formula, space group, case, experiment, theory, remark, result
Hf2SiGeO8, #119, -, -, HSE06, -, hole mass (harmonic mean over directions) 2.661 m_e; energy of mixing from HfSiO4 and HfGeO4 in the I41/amd structure 5.968 meV/atom
Mg3SrBa4Si4, #6, -, -, GW (G₀W₀@r2SCAN), -, calculated band gap 0.39 eV
Ba8Ir4CuAu3, R3m, -, -, PET-OMat-S (machine-learned potential), -, formation energy -0.25 eV/atom
FeCo4Ni3, R3m, "(11-20) surface, 3.7 Å film", -, GGA-PBEsol, -, work function 4.56 eV
Ni3B, #82, -, "Ni3B (orthorhombic, Pnma): formation enthalpy = -88.9 kJ/mol, or -0.23 eV/atom (298 K)", r2SCAN+rVV10, -, formation energy -0.21 eV/atom
Co2Ge3O8, #12, "(100) face, thickness t = 14.3 Å", -, HSE06, -, magnetic moment 0.46 μB/atom
Ca5Mg4Al, P4/mmm, "(110) surface, 8.2 Å film", -, HSE06, doubtful: it includes the strain energy of another functional's geometry, surface energy 0.64 J/m2
IrB, Cmcm, "Co substituting for Ir, 1 in 16", -, r2SCAN+rVV10, -, substitution energy 0.83 eV